First-principles data

At the PBEsol ΔSCF on r²SCAN+rVV10 geometries level, a C atom (bonded to 2 O and C, and to O of the surface) of intact adsorbed CF3COOH on pristine (1̄11) facet of m-ZrO₂ (adsorbed at an areal density of 0.75/nm²) (remark: its lab check passed, but had no case like this; at best metastable, as a reacted form is lower; a bond of the surface opens) shows an EB(C 1s) (adsorbate-free surface E_vac = 0, calibrated to one experimental line) of 294.52 eV.
At the PBE0-D3(BJ)//ωB97X-D3(BJ) level, the vapor-phase protonolysis CpRh(η⁴-C4H6) + CH₃OH → Rh(CH₂CHCHCH₂)(CH₃O) + CpH (remark: the same calculation in ωB97M-V missed its lab check on activation energies; the saddle lies below the separated products) shows a H(TS) − H(separated reactants) at 298 K on the singlet (S = 0) surface of 123.4 kJ/mol.
According to ωB97X-D3(BJ), the reactant complex of the gas-phase abstraction Ir(EtCp)(CO)2 + NH2 → Ir(cyclo[C(CH2CH2)CHCHCHCH])(CO)2 + NH3 (spin doublet) has a r_C–H (bond cleaved in the reaction) of 1.10 Å, a Mayer bond index of the C-H bond that the reaction cleaves of 0.96, a N-H internuclear distance for the bond formed in going from reactants to products of 3.25 Å and a Mayer bond order of the N–H bond formed in the reaction of 0.00.
According to hybrid DFT (HSE06), a P atom occupying a Pb lattice site (P_Pb) in B1 lead monoselenide (remark: this method missed its lab check) has a most positive stable charge of 1 e and a lowest stable defect charge state of 0.00 e.
According to r²SCAN+rVV10 on rescaled rev-vdW-DF2 geometries, oxygen outdiffusion at the tungsten (110) surface (O coverage 10.5 nm⁻² (6 per cell), least strongly bound atom, lowest-energy site at depth 2.15–4.3 Å → lowest-energy subsurface site at depth ≤ 2.15 Å, others stay on the surface) (remark: not checked against measurements; not the effective barrier, as the route passes a lower minimum that would trap the atom) has an energy of the saddle point relative to the starting site, without zero-point energy of 0.69 eV.
At the DFT (PBEsol) level, Mn_6 on hydroxylated monoclinic HfO₂(1̄11), terminal OH density 2.3 nm⁻², bridging OH density 2.3 nm⁻² (not reacted with the substrate) (remark: the same calculation in r2SCAN+rVV10 missed its lab check; rests on an intact structure that is metastable against reacting with the surface; the flat form isn't level) shows an energy change on going from the flat-lying to the heaped or upright form of -0.36 eV.
At the DFT (r2SCAN) level, the N–Si complex (N_O–Si_Hf) in ordered Hf₀.₅Zr₀.₅O₂ (Pc) (polar orthorhombic phase, Hf and Zr in alternate (001) planes, charge -1, at a 4-fold site of O, C1 symmetry, atom: the defect's N, with 1 Si, 2 Zr, 1 Hf and 6 O as neighbours) shows an Einstein wavenumber ν̃_E in the stiffest direction with the remaining atoms held fixed of 876 cm^-1, a single-atom vibrational frequency along the axis of intermediate stiffness with all other atoms frozen of 549 cm^-1 and a lowest principal Einstein frequency of the atom with the rest of the lattice held fixed of 496 cm^-1.
According to ωB97M-V/SMD//B3LYP-D4, the aqueous cleavage of the Si-N bond of Si(OSiH3)2(NH2)-NHSiH3 (a cluster model of silicon oxynitride) by water (helped by NH3) (3 further explicit waters, etchant at 1 mol/L, associative path) (remark: this method missed its lab check; probably overstates the barrier, as another protonated group would leave first; ωB97M-V's Si-N barriers are far below those from measured etch rates) has a Gibbs free energy barrier at 25 °C (largest rise from the reactants or any preceding minimum) of 50.8 kJ/mol and a log10 of the per-bond transition state theory rate in s⁻¹ at 25 °C in 1 M etchant of 3.9.